Computed values

TPSS gives orthorhombic Sn2GePb [#25] a mean density of states in a window of roughly ±0.2 eV centred on E_F of 0.137 states/eV per atom.
GGA-PBEsol predicts that tetragonal ordered Sn0.2Si0.3Ge0.5 [#119] (uniaxially strained by -1.6% along [110]) has an E(ε) − E(0) of 1.677 meV atom⁻¹ and a stress along the uniaxial loading direction (positive for tension) of -1.313 GPa.
rev-vdW-DF2 gives trigonal Pb2SrSi2 [#164] a mean density of states in a window of roughly ±0.2 eV centred on E_F of 0.262 states/eV per atom.
LDA gives InGa2YN4 [P-42m] a calculated minimum direct band gap of 1.476 eV.
GGA-PBE gives rhombohedral Ge5Si9 [#160] (+3% biaxial (10-10) strain at constant perpendicular cell length) a mean NN distance of 2.429 Å, a min. Si–1NN distance of 2.414 Å and a largest Si–ligand distance in the first coordination shell of 2.495 Å.
revPBE gives rock salt InN [#225] (remark: doubtful: so small a gap may close between the k-points) a calculated bandgap of 0.1 eV. In the lab, InN (wurtzite, P63mc) shows a band gap of 0.69 eV (0 K).
PET-MAD-S 1.6 (machine-learned potential) gives hexagonal PbInSi [#194] a mean atomic volume of 25 Å³/atom.
r²SCAN gives orthorhombic Cr3LiO8 [#58] (remark: not the ground state) a unit cell dimension a of 6.222 Å, a lattice parameter b of 8.204 Å, a lattice constant c of 5.447 Å, a ρ_calc of 3.474 g/cm^3, a mean NN distance of 1.690 Å and a min. Cr–1NN distance of 1.572 Å.
GGA-PBEsol predicts that trigonal Ge5Si [#156] has a calculated bandgap of 0.3 eV.
AM05 gives tetragonal Al3CuLa [#107] a mean atomic volume of 19 Å³/atom.
LDA+SOC predicts that hexagonal ordered W0.5Mo0.5Te2 [#187] ((0001) biaxial strain, ε = +1.5%) has a reciprocal of the direction-averaged inverse hole effective mass of 0.364 m_0.
LDA gives monoclinic SnGe2O6 [#5] ((010) biaxial strain, ε = +2%) (remark: doubtful: it relaxed to a cell whose proportions differ from the given one's by over 8%) a calculated minimum direct band gap of 2.374 eV.
revPBE predicts that a nanosheet of ordered AlSe0.5S0.5 (strained +1.5% along both in-plane axes) has a CBM depth below vacuum of 3.7 eV.
r²SCAN predicts that orthorhombic MoIrO5 [#51] has a heat of formation of -1.4 eV per atom.
GGA-PBEsol gives rhombohedral AlPt2Co [#160] a ħω_p,c of 3.664 eV, a mean ρ_0 × λ over crystal directions of 8.370 10⁻¹⁶ Ω m², a ρλ perpendicular to the c-axis of 6.499 10⁻¹⁶ Ω m² and a c-axis resistivity–mean free path product of 19.72 10⁻¹⁶ Ω m².
SevenNet-0 (machine-learned potential) gives CrW3C2N2 [Fmm2] (-2.4% biaxial strain in the (001) plane) a mean atomic volume of 10 Å³/atom.
MACE-MPA-0 (machine-learned potential) predicts that orthorhombic Ti2HfBa3O9 [#25] has a mean atomic volume of 14 Å³/atom.
GGA-PBEsol predicts that HfZr2MoF12 [R-3m] has a unit cell dimension a of 5.941 Å, a lattice constant c of 27.69 Å, a ρ_calc of 4.031 g/cm^3 and a mean NN distance of 2.023 Å.
SevenNet-0+D3(BJ) (machine-learned potential) gives tetragonal ordered Hf0.5Zr0.5GeO4 [#82] an elastic tensor component C44 of 70.95 GPa, a Poisson's ratio (Voigt–Reuss–Hill average) of 0.333, a longitudinal sound velocity v_l (polycrystalline) of 6.811 km/s, a transverse sound velocity v_t of the polycrystalline aggregate of 3.409 km/s and an elastic Debye temperature θ_D of 519.7 K.
GGA-PBEsol predicts that rhombohedral NaAsS2 [#166] (at 4.5 gigapascals) has an elastic tensor component C33 of 103.6 GPa and an elastic tensor component C44 of 45.58 GPa.
GGA-PBEsol gives D022 Pd3V [#139] (using the TaPd3 cell parameters) a mean NN distance of 2.740 Å and a mean bond length between the V site and its 12 nearest neighbours of 2.764 Å.
r2SCAN+rVV10 predicts that orthorhombic NbTiSi4 [#38] has a mean density of states in a window of roughly ±0.2 eV centred on E_F of 0.373 states/eV per atom.
AM05 predicts that monoclinic PdPtGeSi [#11] has a calculated bandgap of 0.0 eV.
GGA-PBEsol gives tetragonal Nb2TiN3 [#123] a mean atomic volume of 10 Å³/atom.
HSE06@PBE gives tetragonal TaPb2YO6 [#123] a calculated minimum direct band gap of 3.221 eV.
SevenNet-l3i5 (machine-learned potential) predicts that monoclinic HfIn2SiO7 [#8] has a heat of formation of -2.4 eV per atom.
PET-OMat-S (machine-learned potential) gives rhombohedral CrTiCSi [#160] a mean atomic volume of 12 Å³/atom.
GGA-PBE gives WC-type MoN a heat of formation of -0.4 eV per atom. Experiment gives MoN (phase not stated) a formation enthalpy of -17 kcal/mol.
GGA-PBEsol gives La2Se2HI [Pmm2] (+1% biaxial strain in the (100) plane) an E(ε) − E(0) of 1.166 meV atom⁻¹ and a ⟨σ_∥⟩ (tension positive) of 0.722 GPa.
rev-vdW-DF2 predicts that rhombohedral ordered Sn0.2Ge0.8S0.2Te0.8 [#160] has a unit cell dimension a of 4.192 Å, a lattice constant c of 53.38 Å, a ρ_calc of 5.837 g/cm^3, a mean NN distance of 2.830 Å, a min. S–1NN distance of 2.752 Å and a largest S–ligand distance in the first coordination shell of 3.045 Å.
LDA predicts that fcc Cu (remark: doubtful) has a ρ_calc of 9.649 g/cm^3. Experiment gives Cu (Fm-3m) a density of 8.89 g/cm³ (rolled).
PBE+D3(BJ) gives orthorhombic AlB3N3P [#25] (remark: doubtful) a CBM effective mass of 0.57 m_0.